Calculated properties

| Formula | Case | Method | Remark | Result |
|---|---|---|---|---|
| amorphous indium gallium oxide with an atomic In:Ga ratio of 3:1 | In atom (bonded to 4 O and 1 H; to 5 O without the defect; 1.93 Å from the defect) at an O vacancy with one H 3.7 Å away (charge -1; as H on metal; the missing O was bonded to 2 In and 1 Ga; the metals nearest to the vacant site are In at 2.0 Å, In at 2.0 Å, In at 3.4 Å, In at 3.4 Å and In at 3.5 Å) | LAK on r2SCAN geometries | such values missed their lab check, which had only other elements; a learned potential made the glass; metals trap two of the electrons, and in HSE06 such forms are almost never as stable as charge +1 | quadrupole coupling C_Q of ¹¹⁵In -108 MHz |
| amorphous In-Zn oxide (In:Zn = 1:2) | In atom (bonded to 5 O; 3.85 Å from the defect) at an O vacancy holding one H (charge +1; as H on metal; the missing O was bonded to 2 In and 1 Zn; nearest metals Zn at 1.8 Å, In at 2.0 Å, In at 2.3 Å, In at 3.2 Å and Zn at 3.5 Å) | HSE06 on r2SCAN geometries | such values missed their lab check, which had only other elements; a learned potential made the glass | quadrupole coupling C_Q of ¹¹⁵In 172 MHz |
| amorphous indium gallium oxide with an atomic In:Ga ratio of 1:1 | In atom (bonded to 4 O and 1 H; to 5 O without the defect; 1.91 Å from the defect) at an O vacancy holding one H (charge -1; as H on metal; the missing O was bonded to 1 In and 3 Ga; nearest metals In at 1.5 Å, Ga at 1.7 Å, Ga at 2.1 Å, Ga at 2.7 Å and Ga at 3.0 Å) | LAK on r2SCAN geometries | such values missed their lab check, which had only other elements; a learned potential made the glass; metals trap two of the electrons, and in HSE06 such forms are almost never as stable as charge +1; includes a lasting rearrangement of the glass | quadrupole coupling C_Q of ¹¹⁵In 268 MHz |
| amorphous In-Ga-Zn oxide (In:Ga:Zn = 2:3:1) | In atom (bonded to 6 O; 3.52 Å from the defect) at interstitial H (charge -1; as H on metal; nearest metals In at 1.8 Å, Zn at 1.9 Å, Ga at 2.3 Å, In at 2.6 Å and In at 3.5 Å) | LAK on r2SCAN geometries | such values missed their lab check, which had only other elements; a learned potential made the glass; usually not the lowest form at this charge; includes a lasting rearrangement of the glass | quadrupole coupling C_Q of ¹¹⁵In 246 MHz |
| amorphous 5:1:3 indium-gallium-zinc oxide | In atom (bonded to 5 O at 2.08 to 2.32 Å) (the lower in coupling of 2 such), defect-free, quenched sample 6 | LAK on r2SCAN geometries | such values missed their lab check, which had only other elements; a learned potential made the glass | quadrupole coupling C_Q of ¹¹⁵In 227 MHz |
| amorphous In-Ga-Zn oxide (In:Ga:Zn = 3:1:1) | In atom (bonded to 6 O; 3.58 Å from the defect) at interstitial H (charge -1; as H on metal; nearest metals In at 1.9 Å, In at 1.9 Å, Ga at 3.2 Å, Ga at 3.3 Å and Ga at 3.3 Å) | LAK on r2SCAN geometries | such values missed their lab check, which had only other elements; a learned potential made the glass; usually not the lowest form at this charge | quadrupole coupling C_Q of ¹¹⁵In 218 MHz |
| amorphous 10:1:1 indium-gallium-zinc oxide | In atom (bonded to 5 O; 3.48 Å from the defect) at an O vacancy holding one H (charge -1; as H on metal; the missing O was bonded to 3 In and 1 Zn; nearest metals In at 2.1 Å, In at 2.1 Å, Zn at 2.2 Å, In at 2.6 Å and Zn at 3.7 Å) | LAK on r2SCAN geometries | such values missed their lab check, which had only other elements; a learned potential made the glass; it may ionize in a larger cell; metals trap two of the electrons, and in HSE06 such forms are almost never as stable as charge +1 | quadrupole coupling C_Q of ¹¹⁵In -165 MHz |
| amorphous indium zinc oxide with an atomic In:Zn ratio of 2:1 | In atom (bonded to 5 O at 2.05 to 2.32 Å), defect-free, quenched sample 4 | r2SCAN with semicore states | such values missed their lab check, which had only other elements; a learned potential made the glass | quadrupole coupling C_Q of ¹¹⁵In 348 MHz |
| amorphous 1:4:1 indium-gallium-zinc oxide | In atom (bonded to 4 O; 3.81 Å from the defect) at an O vacancy holding one H (charge -1; as H on metal; the missing O was bonded to 3 Ga; nearest metals Ga at 1.5 Å, Ga at 2.1 Å, Ga at 2.4 Å, Ga at 3.7 Å and Ga at 3.8 Å) | HSE06 on r2SCAN geometries | such values missed their lab check, which had only other elements; a learned potential made the glass; metals trap two of the electrons, and in HSE06 such forms are almost never as stable as charge +1 | quadrupole coupling C_Q of ¹¹⁵In 175 MHz |
| amorphous 1:3:2 indium-gallium-zinc oxide | In atom (bonded to 5 O; 3.36 Å from the defect) at interstitial H (charge +1; as a hydroxyl; nearest metals Ga at 2.4 Å, Ga at 2.5 Å, Ga at 2.5 Å, Zn at 2.6 Å and In at 3.1 Å) | LAK on r2SCAN geometries | such values missed their lab check, which had only other elements; a learned potential made the glass | quadrupole coupling C_Q of ¹¹⁵In 286 MHz |
| amorphous In-Ga-Zn oxide (In:Ga:Zn = 2:1:1) | In atom (bonded to 5 O; 2.82 Å from the defect) at interstitial H (charge -1; as a hydroxyl; nearest metals In at 2.4 Å, Ga at 2.5 Å, In at 2.8 Å, In at 2.8 Å and In at 3.2 Å) | HSE06 on r2SCAN geometries | such values missed their lab check, which had only other elements; a learned potential made the glass; it may ionize in a larger cell; metals trap two of the electrons, and in HSE06 such forms are almost never as stable as charge +1; includes a lasting rearrangement of the glass | quadrupole coupling C_Q of ¹¹⁵In 86 MHz |
| amorphous In2O3 | In atom (neighbours O at 2.11, 2.15, 2.16, 2.17, 2.18 and 2.32 Å; nearest metal In at 2.95 Å; 2.38 Å from the defect) at interstitial H (charge +1; as a hydroxyl; nearest metals In at 2.4 Å, In at 2.7 Å, In at 2.7 Å, In at 2.8 Å and In at 2.8 Å) | r2SCAN | such values missed their lab check, which had only other elements; a learned potential made the glass | quadrupole coupling C_Q of ¹¹⁵In -183 MHz; field-gradient asymmetry η 0.83 |
| amorphous indium gallium oxide with an atomic In:Ga ratio of 2:1 | In atom (bonded to 6 O at 2.12 to 2.36 Å), defect-free, quenched sample 4 | LAK on r2SCAN geometries | such values missed their lab check, which had only other elements; a learned potential made the glass | quadrupole coupling C_Q of ¹¹⁵In -163 MHz |
| amorphous 3:2:1 indium-gallium-zinc oxide | In atom (bonded to 5 O and 1 H; to 6 O without the defect; 1.96 Å from the defect) at an O vacancy holding one H (charge +1; as H on metal; the missing O was bonded to 1 In, 2 Ga and 1 Zn; nearest metals Ga at 1.8 Å, In at 2.0 Å, Ga at 2.6 Å, Zn at 3.1 Å and Ga at 3.2 Å) | r2SCAN | such values missed their lab check, which had only other elements; a learned potential made the glass | quadrupole coupling C_Q of ¹¹⁵In 194 MHz; field-gradient asymmetry η 0.83 |
| amorphous In-Ga oxide (In:Ga = 1:2) | In atom (bonded to 5 O; 2.99 Å from the defect) at an O vacancy with two H 3.5 and 4.1 Å away (charge 0; as two H on metals; the missing O was bonded to 1 In and 2 Ga; the metals nearest to the vacant site are Ga at 2.0 Å, In at 2.0 Å, Ga at 2.3 Å, In at 3.0 Å and In at 3.5 Å) | r2SCAN | such values missed their lab check, which had only other elements; a learned potential made the glass | quadrupole coupling C_Q of ¹¹⁵In 277 MHz; field-gradient asymmetry η 0.51 |
| amorphous 4:1:1 indium-gallium-zinc oxide | In atom (bonded to 6 O at 2.16 to 2.41 Å), defect-free, quenched sample 5 | r2SCAN with semicore states | such values missed their lab check, which had only other elements; a learned potential made the glass | quadrupole coupling C_Q of ¹¹⁵In 289 MHz |
| amorphous indium zinc oxide with an atomic In:Zn ratio of 5:1 | In atom (bonded to 5 O; 3.49 Å from the defect) at an O vacancy (charge 0; the missing O was bonded to 3 In; nearest metals In at 2.3 Å, In at 2.3 Å, In at 2.4 Å, In at 2.8 Å and In at 3.2 Å) | HSE06 on r2SCAN geometries | such values missed their lab check, which had only other elements; a learned potential made the glass; the sign means little, as η is near 1 | quadrupole coupling C_Q of ¹¹⁵In 166 MHz |
| amorphous 5:1:6 indium-gallium-zinc oxide | In atom (bonded to 6 O; 3.93 Å from the defect) at an O vacancy holding one H (charge -1; as H on metal; the missing O was bonded to 2 In and 2 Zn; nearest metals Zn at 2.0 Å, In at 2.0 Å, Zn at 2.2 Å, In at 2.4 Å and Zn at 3.1 Å) | LAK on r2SCAN geometries | such values missed their lab check, which had only other elements; a learned potential made the glass; it may ionize in a larger cell; metals trap two of the electrons, and in HSE06 such forms are almost never as stable as charge +1 | quadrupole coupling C_Q of ¹¹⁵In 246 MHz |
| amorphous 3:1:2 indium-gallium-zinc oxide | In atom (neighbours O at 2.11, 2.12, 2.14 and 2.19 Å; H at 1.82 Å; nearest metal Zn at 2.95 Å; 1.82 Å from the defect) at interstitial H (charge -1; as H on metal; nearest metals In at 1.8 Å, Zn at 2.0 Å, Ga at 2.7 Å, In at 2.8 Å and Zn at 2.9 Å) | LAK on r2SCAN geometries | such values missed their lab check, which had only other elements; a learned potential made the glass; usually not the lowest form at this charge; includes a lasting rearrangement of the glass | quadrupole coupling C_Q of ¹¹⁵In 255 MHz; field-gradient asymmetry η 0.65 |
| amorphous 2:1:2 indium-gallium-zinc oxide | In atom (bonded to 4 O; 3.79 Å from the defect) at interstitial H (charge -1; as H on metal; nearest metals Zn at 1.6 Å, In at 2.1 Å, In at 2.6 Å, In at 3.0 Å and In at 3.4 Å) | HSE06 on r2SCAN geometries | such values missed their lab check, which had only other elements; a learned potential made the glass; usually not the lowest form at this charge | quadrupole coupling C_Q of ¹¹⁵In 227 MHz |
| InGaZnO4 quenched into the amorphous state at 270 K ps⁻¹ | In atom (bonded to 6 O; 3.93 Å from the defect) at an O vacancy with one H 4.0 Å away (charge +1; as H on metal; the missing O was bonded to 1 In and 2 Zn; the metals nearest to the vacant site are Zn at 1.8 Å, In at 2.2 Å, Zn at 2.3 Å, In at 2.8 Å and Ga at 3.1 Å) | r2SCAN | such values missed their lab check, which had only other elements; a learned potential made the glass; includes a lasting rearrangement of the glass | quadrupole coupling C_Q of ¹¹⁵In -213 MHz; field-gradient asymmetry η 0.59 |
| amorphous 1:2:1 indium-gallium-zinc oxide | In atom (bonded to 6 O at 2.12 to 2.30 Å), defect-free, quenched sample 6 | r2SCAN with semicore states | such values missed their lab check, which had only other elements; a learned potential made the glass; the sign means little, as η is near 1 | quadrupole coupling C_Q of ¹¹⁵In 212 MHz |
| amorphous indium zinc oxide with an atomic In:Zn ratio of 1:1 | In atom (bonded to 5 O at 2.10 to 2.30 Å), defect-free, quenched sample 7 | LAK on r2SCAN geometries | such values missed their lab check, which had only other elements; a learned potential made the glass; the sign means little, as η is near 1 | quadrupole coupling C_Q of ¹¹⁵In 173 MHz |
| amorphous indium gallium oxide with an atomic In:Ga ratio of 1:5 | In atom (bonded to 5 O; 2.32 Å from the defect) at an O vacancy holding two H (charge +2; as one H on metal and a hydroxyl; the missing O was bonded to 1 In and 2 Ga; nearest metals Ga at 1.8 Å, Ga at 1.9 Å, In at 2.3 Å, Ga at 3.1 Å and Ga at 3.3 Å) | HSE06 on r2SCAN geometries | such values missed their lab check, which had only other elements; a learned potential made the glass | quadrupole coupling C_Q of ¹¹⁵In -121 MHz |